Computed values

Crystal; Symmetry; System; Method; Remark; Result
a 5-atom Mn cluster on bare monoclinic HfO2(-111); -; lowest flat-lying form; r2SCAN+rVV10; its magnetic state differs between methods; "shortest Mn-Mn distance in the cluster 2.58 Å; shortest adsorbate–O(surface) distance 1.95 Å; cluster charge by Bader (QTAIM) partitioning 1.14 e; net Hirshfeld spin moment of the cluster 21.5 μ_B; adhesion energy from a single-point free-cluster reference at the supported geometry (positive if bound) 6.15 eV"
orthorhombic titanium monosilicide; Pnma, orthorhombic; Ti–vacancy pair on the Si sublattice; r2SCAN + transition-state theory with r2SCAN vibrations; "this method missed its lab check on diffusion in compounds; a lower path may exist; uses lower magnetic states in which it wasn't relaxed"; base-10 logarithm of the a-axis defect diffusivity in cm²/s at 300 °C -28.1
amorphous InGaZnO4 with 6.9 OH/nm²; -; "reaction O-H* + O-AlCl2* → (O)2AlCl* + HCl (later ligand exchange; following O-H* + AlCl3 → O-AlCl2* + HCl; the grafted Al is bonded to one O and one OH of the surface), cell cross-section 1.16 nm² parallel to the surface"; rev-vdW-DF2//r2SCAN+rVV10; "r2SCAN+rVV10 missed its lab check on barriers; may be largely strain; one patch of a glass that a learned potential made; the products lie above the transition state; the saddle covers only part of the step"; energy barrier 1.03 eV
defect complex of an oxygen vacancy and an added nitrogen atom near the a-Al2O3/a-InGaZn4O7 heterointerface; -; within non-crystalline InGaZn4O7, 1.0 Å from interface no. 1; DFT-HSE06; "one site in one model; a lower structure may be missing; includes a wider rearrangement of the stack; not checked against measurements"; "energy released on binding a free N atom, with the defect in charge state +2 both before and after 2.45 eV; N binding energy with E_F at the valence band edge of a-InGaZn4O7 (free-atom reference, positive = bound) 3.39 eV; energy gain on capture of a free N atom (positive if bound), Fermi level at the centre of the a-InGaZn4O7 gap 2.45 eV"
cubic iridium; Fm-3m, cubic; substrate-free layer, 0.77 nm thick, parallel to the (100) plane, 4-atomic-layer slab, ordered H adsorption on the top side at a coverage of 6.7 × 10¹⁴ atoms/cm²; DFT-r2SCAN; not checked against measurements; hydrogen adsorption energy ΔE_ads per adatom (referenced to ½ H2, negative if favorable, without zero-point correction) -0.81 eV
β-Si3N4(0001) with 6.0 NH2 and 6.0 NH per nm²; -; "reaction N-Hf(C5H5)(NMe2)2* + NH3 → N-Hf(C5H5)(NH2)(NMe2)* + HNMe2 (co-reactant's ligand exchange; following N-H* + HfCp(NMe2)3 → N-Hf(C5H5)(NMe2)2* + HNMe2; the grafted Hf is bonded to one NH of the surface), 1.50 nm² cell"; transition-state theory on RPBE//r2SCAN+rVV10; r2SCAN+rVV10 missed its lab check on barriers; "log₁₀ of the rate of crossing the barrier from the gas, per free site, in s⁻¹, at p = 1 Torr and T = 100 °C -12.0; log₁₀ of the rate of crossing the barrier from the gas, per free site, in s⁻¹, at p = 1 Torr and T = 200 °C -9.0; log₁₀ of the rate of crossing the barrier from the gas, per free site, in s⁻¹, at p = 1 Torr and T = 300 °C -7.0; log₁₀ of the rate of crossing the barrier from the gas, per free site, in s⁻¹, at p = 1 Torr and T = 400 °C -5.6"
c-silicon; -; substitutional tin impurity complexed with an interstitial fluorine atom, charge 0, spin 1/2, about Cs symmetry, nucleus: F with 1 Si at 1.66 Å and 1 Sn at 2.20 Å, part of the defect, 2.2 Å from the atom with the most spin; DFT-HSE06; "this charge is never the stable one; probably depends on the cell's size; in a test radical the isotropic part was over 25% off the all-electron value"; "¹⁹F isotropic hyperfine interaction A_iso 230 MHz; axial component b of the fluorine-19 hyperfine interaction (A∥ = a_iso + 2b) 6.40 MHz"
one Ge atom filling a single Ir vacancy 0.8 Å beneath the Si-terminated (011) facet of IrSi; -; indexed with b < a < c, Ge off-site after relaxation; BEEF-vdW on rescaled rev-vdW-DF2 geometries; "the same calculation in rev-vdW-DF2 missed its lab check on pure metals; metastable, as the impurity lies lower away from the site; reference state: a whole plane shifted sideways, so it may depend on the slab's size"; segregation energy relative to the equivalent site 3.5 Å below the surface (negative if this site is favored) -1.13 eV
methylated amorphous SiO2 (a model of SiOCH), with 2.8 Si-CH3 and 1.4 OH per nm²; -; "reaction O-H* + Ru(cymene)(chd) → O-Ru(chd)(cymene·H)* (Ru(cymene)(chd) = (1,3-cyclohexadiene)(p-cymene)ruthenium) at a full inhibitor layer of (dimethylamino)trimethylsilane (bound by SiMe3(NMe2) + H* → SiC3H9* + C2H7N; 0.7 per nm²), 1.45 nm² cell, gas at 10 Pa"; transition-state theory on rev-vdW-DF2//r2SCAN+rVV10; "not checked against measurements; an unconfirmed saddle; one patch of a glass that a learned potential made; the slab may have a lower form; with estimated vibrations"; log10 of the surface reaction rate constant relative to the adsorbed state, k in s⁻¹, T = 250 °C -8.5
N vacancy with added 2 H near the interface of Si3N4 on Si(001); -; 0.1 Å on the silicon side of interface no. 1; HISS; "one site in one model; one charge is only metastable; the same calculation in HSE06 missed its lab check"; (0/-1) charge transition level above the Si VBM 1.57 eV
an intermediate of the gas-phase reaction HN(CH3)2 + Si(OH)3(Si(OH)3) → SiH(OH)3 + Si(OH)3(N(CH3)2); -; "singlet, whose only reacting bonds are the old H-N and the new Si-N; second reactant: a molecular model of an oxygen vacancy, which is an Si-Si bond; surface modeled: silica"; ωB97X-D3(BJ); -; "Si-N bond distance (bond that forms during the reaction) 1.83 Å; silicon-nitrogen bond order from Mayer analysis for the bond that the reaction forms 0.81"
heavily In-doped Si3Ge (P-4m2) with 6.25% substitution on the Ge sublattice (7.5×10²⁰ cm⁻³); -; ordered-alloy model without spin-orbit coupling, periodic arrangement of neutral dopant atoms, undoped bulk r2SCAN cell dimensions; DFT-r2SCAN; not checked against measurements; "VBM shift upon doping, with host-core alignment 0.155 eV; unfolded spectral weight of the valence band maximum 90 %; projection of the VBM state onto In 5.8 %; change in CBM energy due to doping, with the host atom cores as reference 0.060 eV; unfolded weight at the conduction band edge E_c 97 %; percentage contribution of indium to the conduction band minimum (CBM) 3.2 %"
gas-phase reaction Fe(CO)4(PH3) → Fe(CO)3(PH3) + CO; -; -; a collision-limit estimate on r2SCAN-D4//PBE0-D3(BJ); "not checked against measurements; a ground state's spin is unsure"; "log₁₀ of the upper-bound high-pressure-limit rate coefficient in s⁻¹ at 200 °C -0.4; log₁₀ of the upper-bound high-pressure-limit rate coefficient in s⁻¹ at 300 °C 3.1; log₁₀ of the upper-bound high-pressure-limit rate coefficient in s⁻¹ at 400 °C 5.6"
Ta-doped Σ11 (113)[1-10] symmetric tilt grain boundary in fcc Cu; -; one impurity atom per 0.85 nm²; RPBE; only its sign in r2SCAN was checked against measurements; Rice-Wang strengthening energy per solute atom (positive = strengthening, negative = embrittling), solute in its most stable site on either fracture surface -0.06 eV
bare W(110); -; "MoOCl4 adsorbed on a full inhibitor layer of trimethoxy(propyl)silane (bound by Si(nPr)(OMe)3 → SiC5H13O2* + CH2O* + ½ H2; 2.0 per nm²), 1.48 nm² cell"; transition-state theory on r2SCAN+rVV10; "not checked against measurements; each molecule is taken to wait as the bound ion; the adsorbed precursor is ionized, so this holds only at about one per cell; with estimated vibrations"; "activation energy of non-dissociative desorption at 400 °C (Arrhenius) 2.71 eV; log10 A (s⁻¹), molecular desorption, 400 °C 16.6; log10 k_des (k_des in s⁻¹) for desorption of the intact molecule at 250 °C -9.6; log10 k_des (k_des in s⁻¹) for desorption of the intact molecule at 400 °C -3.7; log10 k_des (k_des in s⁻¹) for desorption of the intact molecule at 550 °C 0.0"
bare Ta(110); -; ordered monolayer of the thiol C12H26S (R-SH → RS* + ½ H2, R = dodecyl), 4.35 molecules per nm², 1 per cell; optB88-vdW on rev-vdW-DF2 geometries; not checked against measurements; monolayer formation energy per molecule from the uncoated substrate and the vapor (negative values favorable) -3.98 eV
cyclo[CH2CH2CH2CH2CH2] adsorbed on Si-terminated tetragonal MoSi2(112); -; -; detailed balance with unit sticking on optB88-vdW//rev-vdW-DF2; the same calculation in rev-vdW-DF2 missed its lab check on binding energies; "desorption rate constant at 200 °C, log10(k/s⁻¹) 10.6; desorption rate constant at 300 °C, log10(k/s⁻¹) 11.4; desorption rate constant at 400 °C, log10(k/s⁻¹) 12.0"
gas-phase reaction Y(NEt2)3 → YH(NEt2)2 + EtN=CHMe; -; -; transition-state theory on ωB97M-V//PBE0-D3(BJ); "not checked against measurements; the saddle lies below the separated products"; "lg(k∞/s⁻¹) at T = 200 °C 1.0; lg(k∞/s⁻¹) at T = 300 °C 4.6; lg(k∞/s⁻¹) at T = 400 °C 6.5"
the reactant complex of the gas-phase reaction Mo(MeCp)(CO)(NO) + B(OH)(OSiH3)2 → MoH(OB(OSiH3)2)(MeCp)(CO)(NO); -; "singlet; second reactant: a molecular model of boron's hydroxyl; surface modeled: silica"; ωB97X-D3(BJ); -; "entropy difference ΔS vs. free reactants (298 K, 1 bar) -202.9 J/(mol K); Mo···Si separation in the additional bonding contact between the reactants 2.54 Å; Mo-Si MBO (additional reactant–reactant bond) 0.77; Mo···H separation in the additional bonding contact between the reactants 1.70 Å; Mo-H MBO (additional reactant–reactant bond) 0.56; C···Si separation in the additional bonding contact between the reactants 2.70 Å"
Si_Co in CoSi(100) (Co/Si termination, site depth 3.0 Å); -; -; RPBE on rescaled rev-vdW-DF2 geometries; "the same calculation in rev-vdW-DF2 missed its lab check on pure metals; metastable, as a structure with a displaced host atom lies lower"; segregation energy relative to the equivalent site 4.3 Å below the surface (negative if this site is favored) -0.46 eV
[Al(C6H4NO2)(H2O)4]²⁺ in aqueous solution; -; "octahedral, singlet, ligand bound by 1 carboxyl O and 1 ring N; ligand, in any protonation state: picolinate"; B3LYP-D4/C-PCM with no outer waters; -; "aluminum–carboxyl oxygen bond length 1.853 Å; length of the bond between Al and the ring N of the ligand 1.987 Å; distance from Al to the nearest coordinated water oxygen 1.902 Å; longest Al–O(H2O) bond 1.941 Å"
gas-phase dissociative ionization e⁻ + RuMe(CO)2 → Ru(CO)2 + CH3⁺ + 2 e⁻; -; -; B2GP-PLYP-D3(BJ)//ωB97X-D3(BJ); not checked against measurements; thermochemical threshold E_th(0 K) 11.75 eV
amorphous multicomponent oxide with In, Ga and Zn cations in a mole ratio of 1:1:2; -; "In atom (neighbours O at 2.03, 2.05, 2.05 and 2.09 Å; nearest metal In at 3.27 Å; 2.46 Å from the defect) at an O vacancy (charge +2; the missing O was bonded to 2 In and 1 Ga; nearest metals In at 2.2 Å, Ga at 2.5 Å, In at 2.5 Å, Zn at 3.4 Å and In at 3.9 Å)"; LAK on r2SCAN geometries; "such values missed their lab check, which had only other elements; a learned potential made the glass; includes a lasting rearrangement of the glass"; "C_Q (e²qQ/h) of ¹¹⁵In 256 MHz; EFG asymmetry parameter η 0.50"
amorphous In-Ga-Zn oxide (In:Ga:Zn = 3:1:2); -; "O atom (bonded to 2 In, 1 Ga and 1 Zn; 2.68 Å from the defect) at interstitial H (charge -1; as H on metal; nearest metals Zn at 1.8 Å, In at 1.9 Å, Zn at 2.5 Å, In at 2.7 Å and Ga at 3.3 Å)"; DFT-r2SCAN; "not checked against measurements; a learned potential made the glass; usually not the lowest form at this charge; includes a lasting rearrangement of the glass; without the cell's charged background, about 0.2 eV higher per unit of positive charge; with the core hole its sign may differ"; "initial-state O 1s core-level binding energy shift relative to the O average in the defect-free film -0.39 eV; initial-state O 1s core-level shift (CLS) from the same atom's binding energy in the pristine structure -0.11 eV"
amorphous In-Ga-O with In:Ga = 2:1; -; "O atom (bonded to 5 In; 3.21 Å from the defect) at an O vacancy (charge 0; the missing O was bonded to 4 In; nearest metals In at 1.9 Å, In at 2.1 Å, In at 2.2 Å, In at 2.6 Å and In at 3.6 Å)"; DFT-r2SCAN; "not checked against measurements; a learned potential made the glass; it may ionize in a larger cell; with the core hole its sign may differ"; "initial-state O 1s core-level binding energy shift relative to the O average in the defect-free film -0.04 eV; initial-state O 1s core-level shift (CLS) from the same atom's binding energy in the pristine structure -0.03 eV"
a-MoO3 surface (4.1 OH nm⁻²) representing the native oxide of molybdenum; -; reaction Mo(NtBu)2(NMe2)2 → Mo(NtBu)2(NMe2)* + NMe2* (Mo(NtBu)2(NMe2)2 = bis(tert-butylimido)bis(dimethylamido)molybdenum), cell footprint 1.46 nm²; rev-vdW-DF2//r2SCAN+rVV10; "not checked against measurements; one patch of a glass that a learned potential made"; final-state energy with products adsorbed, relative to reactants at infinite separation -1.63 eV
amorphous Al2O3 with 7.2 OH/nm²; -; "reaction [C6H13S]* + Mo(CO)6 → [C6H13S]Mo(CO)5* + CO at a full inhibitor layer of hexanethiol (bound by HexSH + OH* → C6H13S* + H2O; 4.5 per nm²), less one molecule per cell,, A = 1.11 nm², P = 10 Pa"; transition-state theory on ωB97M-V//r2SCAN+rVV10; "not checked against measurements; one patch of a glass that a learned potential made; the slab has a lower form; with estimated vibrations"; "Arrhenius activation energy at 250 °C, relative to the adsorbed state 2.27 eV; log10 of the surface reaction rate constant relative to the adsorbed state, k in s⁻¹, T = 250 °C -9.6; log10(k_−1/s⁻¹) for the reverse step at 250 °C 2.7; log10 of the fraction of impinging molecules that react at 250 °C -21.5"
cubic gallium arsenide; F-43m, cubic; substitutional Se on the As site at the (111) intrinsic stacking fault, defect charge of +1; HSE06 on r2SCAN geometries (VASP); "not checked against measurements; uncertain by about 0.005 eV from the potential step across the fault"; dopant segregation energy at the site closest to the fault plane, taken from the side of the polar fault with the lower dopant energy, negative values meaning segregation is favored -0.021 eV
surface decomposition of SiBrCl3* to SiBrCl2* + Cl* on the Si termination of Mo3Si(110); -; -; optB88-vdW//rev-vdW-DF2; "the same calculation in rev-vdW-DF2 missed its lab check; an adsorbed state has a lower form, perhaps behind a barrier; DFT didn't follow the whole path"; intrinsic activation energy of the surface step, from the adsorbed reactant 0.22 eV
cubic yttrium oxide; Ia-3, cubic; silver replacing yttrium, lattice site of multiplicity 8 and Wyckoff letter a, bonded to 6 O, bond lengths averaging 2.28 Å; DFT-HSE06; "less sure for a partly filled d or f shell; the host's gap may be too narrow"; "double acceptor level (2-/-) above E_v 2.38 eV; double acceptor level (2-/-) below E_c 3.27 eV"
germanium-I; -; interstitial hydrogen atom, net magnetization 1 μB (q = 0), 0 μB (q = -1), metastable geometry for q = 0; DD-r2SCAN; "one charge is never the lowest (negative U); from an extrapolated curve; such barriers missed their lab check, and real ones can be far lower"; "height of the crossing point above the initial-state minimum in the configuration coordinate diagram, electron capture at q = 0 0.51 eV; Marcus barrier height for electron trapping at the defect with charge 0 0.66 eV; classical activation energy for hole capture at charge -1, from the CC diagram 0.00 eV; ΔE_b for h⁺ capture (Marcus), initial charge state -1 0.00 eV"
polar orthorhombic (Pca21) ZrO2 with Ca on 3.12% of the cation sites and Ta on 6.25% of the cation sites; -; stress-free, one quasi-random Zr29Ta2CaO64 cell, single domain, axis 1 the long one and 3 along the polarization as counted from fluorite; DFT (LDA); not checked against measurements; "d33 -3.4 pm/V; d31 -0.9 pm/V; d32 -2.8 pm/V; d15 -1.8 pm/V; d24 9.3 pm/V; d33,f with in-plane substrate clamping, along c -4.72 pm/V"